Simulation summary

Formula  Space group  Theory  Net magnetic moment [μB per atom]
CaMg2Pd  Cmcm  r²SCAN  0.00
HfRhSb  P6$_{3}$mc, no. 186  r²SCAN  0.00
Ba$_{3}$ReN$_{4}$F  I4/mcm, no. 140  r²SCAN  0.00
KAlGe  P$\bar{6}$m2, no. 187  r²SCAN  0.00
CaSnGe$_{4}$Te$_{6}$  Cm, no. 8  rev-vdW-DF2  0.00
CaCu4Ga  P-6m2  GGA-PBE  0.00
Cs$_{2}$Hf(BO$_{3}$)$_{2}$  R$\bar{3}$m, no. 166  r2SCAN+rVV10  0.00
SrBiI  I4/mmm, no. 139  GGA-PBEsol  0.00
Ca$_{3}$S$_{2}$Br$_{2}$  R$\bar{3}$m, no. 166  r2SCAN+rVV10  0.00
Y$_{2}$GeTe$_{7}$  Cmm2, no. 35  r2SCAN+D4  0.00
Li5ZnAlSn  R3m  r²SCAN  0.00
Rh2P  Fm-3m  r²SCAN  0.00
KAu(BrO$_{3}$)$_{4}$  P1, no. 1  r²SCAN  0.00
RhPd$_{2}$H$_{2}$  I4/mmm, no. 139  r²SCAN  0.23
Li2ZnAl2  R-3m  r²SCAN  0.00
CdWN$_{2}$  P6$_{3}$/mmc, no. 194  r²SCAN  0.00